1. native-oxide model for ruthenium consisting of a disordered RuO2 layer on Ru(0001) with 3.8 OH per square nanometre, reaction [C5H7O2]* + Ru(EtCp)2 → EtCp* + [C5H7O2]Ru(EtCp)* (Ru(EtCp)2 = bis(ethylcyclopentadienyl)ruthenium) at a full inhibitor layer of acetylacetone (enol) (bound by Hacac + OH* → C5H7O2* + H2O; 2.5 per nm²), less one molecule per cell,, A = 1.57 nm², P = 10 Pa: transition-state theory on optB88-vdW//r²SCAN+rVV10 (remark: not checked against measurements; from a constrained structure, not a true saddle; its electronic state is in doubt; one patch of a glass that a learned potential made; the final products' energy is unknown; with estimated vibrations) log10 of the net rate per site in s⁻¹, ignoring competing reactions (150 °C) -29.8, log10 of the net rate per site in s⁻¹, ignoring competing reactions (250 °C) -22.1, log10 of the net rate per site in s⁻¹, ignoring competing reactions (350 °C) -18.5
2. clean Mo(110) surface, reaction MoCl5 → MoCl5* (between the inhibitors) at a full inhibitor layer of hexanethiol (bound by HexSH → C6H13S* + ½ H2; 5.9 per nm²), less one molecule per cell,, surface cell area 1.54 nm²: optB88-vdW//r²SCAN+rVV10 (remark: not checked against measurements; its electronic state is in doubt; the inhibitors move aside, over an unknown barrier; the reference layer relaxed to a lower form) reaction energy (from the separated reactants to the adsorbed products) -3.67 eV
3. amorphous HfO2 with 6.7 OH per nm², reaction O-H* + HfCp(OMe)3 → O-Hf(OMe)3* + CpH (HfCp(OMe)3 = (cyclopentadienyl)trimethoxohafnium) at a full inhibitor layer of butanethiol (bound by BuSH + OH* → C4H9S* + H2O; 3.3 per nm²), less one molecule per cell,, 1.19 nm² cell, gas at 10 Pa: transition-state theory on ωB97M-V//r²SCAN+rVV10 (remark: not checked against measurements; one patch of a glass that a learned potential made; with estimated vibrations) log10 of the net rate per site in s⁻¹, ignoring competing reactions (150 °C) -8.4, log10 of the net rate per site in s⁻¹, ignoring competing reactions (250 °C) -5.9, log10 of the net rate per site in s⁻¹, ignoring competing reactions (350 °C) -6.1
4. clean Ru(0001) surface, reaction [C5H14NSi]* + HfCp2Me2 → Me* + [C5H14NSi]Hf(C5H5)2Me* (HfCp2Me2 = bis(cyclopentadienyl)dimethylhafnium) at a full inhibitor layer of (dimethylamino)trimethylsilane (bound by SiMe3(NMe2) → SiC5H14N* + ½ H2; 1.9 per nm²), surface cell area 1.57 nm²: rev-vdW-DF2//r²SCAN+rVV10 (remark: not checked against measurements; from a constrained structure, not a true saddle) transition-state energy (relative to the separated reactants) 0.76 eV, activation barrier (from the adsorbed state) 1.29 eV
5. amorphous SiO2 with 4.1 OH/nm², dicarbonyl(cyclopentadienyl)(ethyl)ruthenium adsorbed on a full inhibitor layer of bis(dimethylamino)dimethylsilane (bound by SiMe2(NMe2)2 + H* → SiC4H12N* + C2H7N; 2.1 per nm²), A = 1.45 nm², P = 10 Pa: transition-state theory on optB88-vdW//r²SCAN+rVV10 (remark: not checked against measurements; one patch of a glass that a learned potential made; the slab has a lower form; with estimated vibrations) log10 of the equilibrium fractional coverage by the intact molecule, ignoring reactions (250 °C) -5.1
6. TiN(111) surface with 1 ML of NH at the lattice positions of the next N layer, tricarbonyl(2,3-dimethylbutadiene)ruthenium adsorbed, A = 0.93 nm², P = 10 Pa: transition-state theory on optB88-vdW//r²SCAN+rVV10 (remark: not checked against measurements) log10 of the equilibrium fractional coverage by the intact molecule, ignoring reactions (250 °C) -7.5
7. bare Cu(100), reaction MoCl5 → MoCl4* + Cl*, 1.01 nm² cell: rev-vdW-DF2//r²SCAN+rVV10 (remark: r2SCAN+rVV10 missed its lab check on barriers; the saddle may be that of another motion) activation barrier (from the adsorbed state) 0.22 eV, transition-state energy (relative to the separated reactants) -2.96 eV
8. (0001) face of beta-Si3N4 with a mixed termination of 6.0 Cl and 6.0 NH per square nanometre, tetrakis(dimethylamido)hafnium adsorbed, surface cell area 1.50 nm²: r²SCAN+rVV10 (remark: not checked against measurements) molecular adsorption energy (negative if bound) -0.61 eV